[r2SCAN+SOC] Ca2Cu4P5Pd2 (space group I4/mmm), neutral missing calcium atom, 26-atom supercell, elemental reference states: formation energy = 3.24 eV
[vdW-DF] Sc5Co2Ag (space group Fmmm), neutral Ag-on-Co antisite, 32-atom cell, from the pure elements (remark: doubtful: it includes the strain energy of another functional's geometry): formation energy = 0.91 eV
[DFT-PBEsol] K2NbO6Sn (space group Fm-3m), neutral missing niobium atom, 40-atom supercell, elemental reference states: formation energy = 19.26 eV
[optB88-vdW] LaPd7 (space group Fm-3m), neutral lanthanum self-interstitial, Pd-rich limit, 32-atom supercell (remark: doubtful: it includes the strain energy of another functional's geometry): formation energy = 7.13 eV
[DFT-PBEsol] MgNa2Se4Zr (space group P2/m), neutral sodium-on-zirconium antisite defect, 32-atom supercell, elemental reference states: formation energy = 4.60 eV
[r2SCAN+rVV10] CsGaSe2 (space group C2), neutral missing selenium atom (4-fold site), 32-atom supercell, elemental reference states (remark: doubtful: it includes the strain energy of another functional's geometry): formation energy = 2.63 eV
[BEEF-vdW] La2PtSi2 (space group C2/m), neutral H interstitial, 30-atom cell, from the pure elements (remark: doubtful: it includes the strain energy of another functional's geometry): formation energy = -0.55 eV
[DFT-HSE06] Pb5Se6Sn2Te (space group P1), neutral missing lead atom (site 1 of 5), 28-atom supercell, elemental reference states (remark: doubtful: it includes the strain energy of another functional's geometry): formation energy = 1.38 eV